* K₃Na₃VCl₈ in #166: r2SCAN+U+rVV10 magnitude of e²qQ/h at the Na site 1.01 MHz, highest NQR transition frequency for Na 0.514 MHz, zz component of the V electric-field-gradient tensor in its principal axis system 0.196 ×10²¹ V/m², vanadium electric field gradient (EFG) asymmetry parameter 0.00, magnitude of e²qQ/h at the V site 0.246 MHz, highest NQR transition frequency for V 0.053 MHz
* Zr₃Pt₂AuAl₃ in #189: r2SCAN magnitude of e²qQ/h at the Al site 3.83 MHz, highest NQR transition frequency for Al 1.13 MHz
* Li₂CaSi in #59: r2SCAN magnitude of e²qQ/h at the Ca site 1.35 MHz, highest NQR transition frequency for Ca 0.285 MHz, zz component of the Si electric-field-gradient tensor in its principal axis system 0.92 ×10²¹ V/m², silicon electric field gradient (EFG) asymmetry parameter 0.63
* Ca₂GaTcO₆ in #14: r2SCAN magnitude of e²qQ/h at the Ga site 6.75 MHz, highest NQR transition frequency for Ga 3.87 MHz, zz component of the Tc electric-field-gradient tensor in its principal axis system -8.28 ×10²¹ V/m², technetium electric field gradient (EFG) asymmetry parameter 0.84, magnitude of e²qQ/h at the Tc site 25.8 MHz, highest NQR transition frequency for Tc 4.05 MHz